Co$_3$IrGe$_3$Sb$_6$Se$_3$ (R$\bar{3}$) / r²SCAN+rVV10 / formation enthalpy: -0.24 eV atom⁻¹